Calculated properties

compound; symmetry; functional; result
CaLaAgF6; P3; r2SCAN; "distance between the nearest silver and fluorine atoms 2.34 angstrom; distance between the nearest calcium and fluorine atoms 2.42 angstrom; distance between the nearest lanthanum and fluorine atoms 2.43 angstrom"
Dy3Ga2; I4/mcm; r2SCAN; "shortest Ga–Ga distance 2.76 angstrom; distance between the nearest dysprosium and gallium atoms 2.90 angstrom"
CaYO(BO3); Pnma; r2SCAN; "distance between the nearest boron and oxygen atoms 1.38 angstrom; distance between the nearest yttrium and oxygen atoms 2.19 angstrom; distance between the nearest calcium and oxygen atoms 2.22 angstrom"
YCu3(OH)6Cl3; P-3m1; r2SCAN; "distance between the nearest oxygen and hydrogen atoms 0.98 angstrom; distance between the nearest copper and oxygen atoms 1.97 angstrom; distance between the nearest hydrogen and chlorine atoms 2.34 angstrom; distance between the nearest yttrium and oxygen atoms 2.36 angstrom"